DFT results

| Compound | Case | Method | Remark | Electronic reaction energy [eV] | Reaction free energy with each gas at 1 bar (200 °C) [eV] | Reaction free energy with each gas at 1 bar (300 °C) [eV] | Reaction free energy with each gas at 1 bar (400 °C) [eV] |
|---|---|---|---|---|---|---|---|
| reaction 3 MoO2Br2(g) + 4 NH3(g) → Mo(s) + 2 MoOBr3(g) + 2 H2(g) + 2 N2(g) + 4 H2O(g) | - | optB88-vdW//rev-vdW-DF2 | this method missed its lab check, putting depositions too far uphill | 3.96 | 1.39 | 0.96 | 0.52 |
| the reaction 1/2 [Cu(iPr-amd)]2(g) + 1/2 AlCl3(g) → Cu(s) + 1/2 AlCl(g) + CH3CH(CH3)NC(CH3)NC(CH3)CH3(g) + HCl(g) | iPr-amd: N,N'-diisopropylacetamidinate | RPBE//rev-vdW-DF2 | this method missed its lab check, putting depositions too far uphill | 1.83 | 0.41 | 0.15 | -0.11 |
| the reaction W(C6H6)2(g) + 12 O3(g) → W(s) + C6H6(g) + 6 CO2(g) + 3 H2(g) + 12 O2(g) | - | rev-vdW-DF2 | this method missed its lab check, putting depositions too far uphill | -41.81 | -48.07 | -49.32 | -50.55 |
| reaction Cu(hfac)2(g) + 2 Al(CH3CH(CH2)CH3)3(g) → CuAl2(s) + 3/2 CF3CHCHC(CF3)O(g) + 6 CH3C(CH2)CH3(g) + 5/2 CO(g) + H2(g) + 3 HF(g) | hfac: hexafluoroacetylacetonate | RPBE//rev-vdW-DF2 | this method missed its lab check, putting depositions too far uphill | 1.83 | -7.44 | -9.19 | -10.93 |
| MoCl5(g) + 9/4 Si2H6(g) → MoSi2(s) + 5/2 SiCl2(g) + 27/4 H2(g) | - | r²SCAN+rVV10//rev-vdW-DF2 | this method missed its lab check, putting depositions too far uphill | -1.13 | -4.73 | -5.40 | -6.07 |
| reaction ZrI4(g) + 4 SiH4(g) → ZrSi2(s) + 2 SiI2(g) + 8 H2(g), per ZrI4 consumed | - | RPBE//rev-vdW-DF2 | this method missed its lab check, putting depositions too far uphill | 3.11 | 0.06 | -0.51 | -1.10 |
| the reaction Ni(dmap)2(g) + 1/2 [Al(N(CH3)2)3]2(g) → Ni(s) + Al(N(CH3)2)2(dmap)(g) + Hdmap(g) + CH3NCH2(g) | Hdmap: 1-dimethylamino-2-propanol, dmap: 1-dimethylamino-2-propoxide | optB88-vdW//rev-vdW-DF2 | this method missed its lab check, putting depositions too far uphill | 0.26 | -1.35 | -1.66 | -1.97 |
| reaction 1/2 [ScI3]2(g) + 6 SiH2I2(g) → ScSi(s) + 5 SiHI3(g) + 7/2 H2(g) | - | r²SCAN+rVV10//rev-vdW-DF2 | this method missed its lab check, putting depositions too far uphill | 1.25 | 0.40 | 0.25 | 0.08 |
| reaction 2 MoH2Cp2(g) + (CH3)3CNH2(g) → Mo2N(s) + 61/14 CpH(g) + 31/14 CH4(g) | - | optB88-vdW//rev-vdW-DF2 | this method missed its lab check, putting depositions too far uphill | -0.49 | -3.33 | -3.91 | -4.46 |
| reaction 11/2 Al(N(CH3)2)3(g) + Ni(CH2CHCH2)Cp(g) → NiAl3(s) + 5/2 AlCp(g) + 12 CH3NCH2(g) + 9/2 HCN(g) + 16 H2(g) | - | rev-vdW-DF2 | this method missed its lab check, putting depositions too far uphill | 29.71 | 5.70 | 1.65 | -2.43 |
| the reaction HfCl4(g) + 5/2 Si2Cl6(g) + 3/2 H2(g) → HfSi(s) + 4 SiCl4(g) + 3 HCl(g) | - | optB88-vdW//rev-vdW-DF2 | this method missed its lab check, putting depositions too far uphill | 3.44 | 2.34 | 2.13 | 1.92 |
| reaction Cu(hfac)(vtms)(g) + 2 Al(C2H5)3(g) → CuAl(s) + Al(C2H5)2(hfac)(g) + vtms(g) + 2 C2H4(g) + 2 C2H6(g) | hfac: hexafluoroacetylacetonate, vtms: vinyltrimethylsilane, SiC5H12 | RPBE//rev-vdW-DF2 | this method missed its lab check, putting depositions too far uphill | -2.31 | -4.17 | -4.53 | -4.89 |
| the reaction Ru(cymene)(chd)(g) + 69/4 O2(g) → Ru(s) + 16 CO2(g) + 17/2 H2(g) + 5/2 H2O(g) | chd: 1,3-cyclohexadiene, cymene: p-cymene | RPBE//rev-vdW-DF2 | this method missed its lab check, putting depositions too far uphill | -67.49 | -73.52 | -74.54 | -75.60 |
| the reaction ZrI4(g) + 7/4 [AlI3]2(g) + 13/2 H2(g) → ZrAl3(s) + 1/2 AlI3(g) + 13 HI(g) | - | optB88-vdW//rev-vdW-DF2 | this method missed its lab check, putting depositions too far uphill | 14.03 | 10.61 | 9.98 | 9.38 |
| reaction 54/13 ZrAl3(s) + Zr(CH3O)(MeCp)2(CH3)(g) → 1/3 Al2O3(s) + 2.949 Al4C3(s) + 67/13 ZrC(s) + 10 H2(g) | - | optB88-vdW//rev-vdW-DF2 | this method missed its lab check, putting depositions too far uphill | -7.47 | -14.07 | -14.94 | -15.84 |
| reaction Rh(CH2CHCH2)3(g) + Al(CH3)3(g) → RhAl(s) + 5/2 CH3CHCH2(g) + 9/4 C2H4(g) | - | optB88-vdW//rev-vdW-DF2 | this method missed its lab check, putting depositions too far uphill | -2.12 | -4.08 | -4.48 | -4.86 |